Simulation summary

Q: What does DFT (r2SCAN) give for Mg2CdZn2Te5 (Imm2)?
A: The m_e* is 0.15 m₀.